{"formula": "alpha-AgGaO2", "sg": "R-3m", "case": "-1% biaxial strain in the (0001) plane", "xc": "PBEsol", "E_strain [meV/atom]": 2.759, "average of the two in-plane principal stresses (tension taken as positive) [GPa]": -3.181}
{"formula": "Ru₂Cu", "sg": "R32", "xc": "r2SCAN", "ρ [g/cm^3]": 11.31, "average nearest-neighbor distance ⟨dNN⟩ [Å]": 2.606, "a [Å]": 4.622, "c-axis lattice parameter [Å]": 12.65, "Cu-site bond length averaged over the 12 nearest neighbours [Å]": 2.638}
{"formula": "Cu₂ZnI₄", "sg": "I-42m", "xc": "PET-MAD-S 1.6 (machine-learned potential)", "formation enthalpy [eV atom⁻¹]": -0.55}
{"formula": "Ag4CaSb2", "sg": "R-3m", "xc": "r2SCAN+rVV10", "formation enthalpy [eV atom⁻¹]": -0.32}
{"formula": "Hf₂PtSe₃STe₂", "sg": "Cm", "xc": "r2SCAN+D3(BJ)", "CBM effective mass [m0]": 1.69}
{"formula": "Na2CN2", "sg": "C2/m", "xc": "rVV10", "remark": "doubtful: it includes the strain energy of another functional's geometry", "formation enthalpy [eV atom⁻¹]": -0.58}
{"formula": "MoNi", "sg": "Pmma", "xc": "HSE06", "volume [Å^3/atom]": 12.7}
{"formula": "Mg₂Hg₂Se₃Te", "sg": "P3m1", "xc": "vdW-DF3-opt1", "calculated VBM–CBM gap [eV]": 0.00}
{"formula": "BaPdF₆", "sg": "Fm-3m", "xc": "EV93", "remark": "doubtful", "CBM effective mass [m0]": 1.32}
{"formula": "Ga₂Se₂Te", "sg": "I4₁md", "case": "under uniaxial strain of -3% in the [001] direction", "xc": "PBEsol", "calculated Eg^dir [eV]": 1.765}
{"formula": "Ta₂NiIrPt₂Zn₂", "sg": "C222", "xc": "AM05", "density of states within about 0.4 eV of the Fermi energy [states/eV per atom]": 0.524}
{"formula": "SrInF₅", "sg": "P-1", "xc": "PBEsol", "volume [Å^3/atom]": 15.8}
{"formula": "HfTe₂", "sg": "R-3m", "xc": "rVV10", "volume [Å^3/atom]": 32.2}
{"formula": "In7P3Bi2Sb2", "sg": "R3m", "xc": "r2SCAN", "formation enthalpy [eV atom⁻¹]": -0.18}
{"formula": "TiSi2C3", "sg": "P63mc", "xc": "PET-MAD-S 1.6 (machine-learned potential)", "elastic stiffness c44 [GPa]": 78.00, "ν (Hill average)": 0.243, "longitudinal acoustic velocity (polycrystalline average) [km s⁻¹]": 10.14, "polycrystalline transverse sound velocity [km s⁻¹]": 5.907, "ΘD (elastic) [K]": 871.5}
{"formula": "CrB-type NbB", "case": "+1.6% (001) biaxial strain, out-of-plane dimension fixed", "xc": "r2SCAN", "min. optical phonon freq. at Γ (imag. as negative) [1/cm]": 207.2}